GeSi$_{3}$ (P3m1, No. 156), at p = 4 GPa; GGA-PBEsol; calculated energy gap: 0.19 eV